Simulation summary

Q: What does r2SCAN+rVV10 give for a gain peak (mostly the symmetric Si-H stretch of SiH3 bonded to Ge) in the infrared difference spectrum (after less before, reacting groups only, field normal to the surface, 20 cm-1 line width) of the step Si2H6(g) → SiH3* + SiH3* (at neighbouring atoms of two dimers in one row (bare Ge and bare Ge)) on Si(001)-(2×1):H surface (termination intact outside the sites involved) (2.4 nm² cell) (remark: not checked against measurements; this method's intensities are noisy on Si and Ge, and weak ones by twofold or more; the product may have lower forms)?
A: The infrared intensity per cell of a single line as high as the gain peak is 34 km/mol.

Task: estimate the r2SCAN+rVV10 result for a gain peak (mostly the symmetric C-H stretch of CH3 bonded to O) in the infrared difference spectrum (after less before, reacting groups only, field normal to the surface, 20 cm-1 line width) of the step O-H* + Si(nPr)(OMe)3 → O-Si(nPr)(OMe)2* + MeOH on amorphous SiO$_2$ with a surface OH density of 4.1 nm⁻² (1.5 nm² cell) (remark: not checked against measurements; one small patch, and a learned potential made the glass; the product may have lower forms).
Answer: infrared intensity per cell of a single line as high as the gain peak 45 km/mol